1. NbMoTe4 (No. 187): r2SCAN+rVV10 computed band gap 0.00 eV
2. TiCu3Zn (No. 63): isotropic Eliashberg theory in r2SCAN r2SCAN-based critical temperature within the isotropic Migdal–Eliashberg formalism 0.0 K
3. La3Au4Si4 (No. 71): r2SCAN+rVV10 crystal density 9.31 g/cc, energy above the convex hull of competing phases -11 meV atom⁻¹, cohesive energy 5.14 eV atom⁻¹, total density of states (TDOS) at EF 0.35 per eV per atom
4. Mg2Cd3Se5 (No. 36): r²SCAN cell volume per atom 27.8 Å3/atom
5. Sc4Se3S2 (No. 12): PBEsol crystal density 4.30 g/cc, energy above the convex hull of competing phases 41 meV atom⁻¹, total density of states (TDOS) at EF 0.41 per eV per atom
6. SmRuH4 (No. 63): HSE06+D3 cell volume per atom 9.0 Å3/atom
7. Ag2CrO2 (No. 164): r²SCAN maximum on-site magnetic moment 2.30 μB, magnetization 0.49 T, magnitude of the spin polarization at the Fermi level 84 %, energy of the lowest non-ferromagnetic order relative to the ferromagnetic state 6 meV per magnetic atom
8. Hf2ZrIrN (Cmcm): r²SCAN magnetic moment 0.00 μB/atom
9. Cs2Ti5O11 (cesium pentatitanate) (No. 12): r2SCANh magnetic moment 0.00 μB/atom
10. CdGeAsP (No. 24): r²SCAN largest eigenvalue of κ_lat (r2SCAN, phonon BTE, T = 300 K) 8.66 W/(m·K)
11. Er2GaTe (C2/m), temperature: 300: Boltzmann equation in r2SCAN (remark: without scattering by electrons; metallic, and in good metals electrons carry most of the heat; the lattice part leaves out scattering by electrons, so may be too high) lattice thermal conductivity (κxx + κyy + κzz)/3 at room temperature in r2SCAN 1.4 W/(m·K), minimum principal component of κph(300 K) from the BTE at the r²SCAN level 1.04 W/(m·K), κL,max/κL,min at room temperature (r2SCAN, BTE) 1.68
12. beta′-molybdenum trioxide, temperature: 300: HSE06 lattice thermal cond. κ_latt ∥ c (T = 300 K, HSE06, Boltzmann eq.) 3.71 W/(m·K)